DFT results

A15 Mo3Al (Pm-3n, no. 223) by AM05 → volume 15 Å³/atom
AlSiS (R-3m, no. 166), +1.5% biaxial strain in the (0001) plane by DFT-LDA → volume 21 Å³/atom
perovskite LiNiH3 by r²SCAN+rVV10 → volume 7 Å³/atom
Ag5Sn (R32) by DFT-LDA → volume 17 Å³/atom
NaBiHf2O6 (Imm2, no. 44), +2% uniaxial strain along [001] by vdW-DF3-opt1 → volume 13 Å³/atom
TaNbCTe2 (C2/m) by HSE06+D3(BJ) → volume 19 Å³/atom
MgCd3SeTe3 (P3m1, no. 156), +1.5% uniaxial strain along [11-20] by PBEsol+D3(BJ) → volume 31 Å³/atom
InGeSb (R-3m) by HSE03 → volume 31 Å³/atom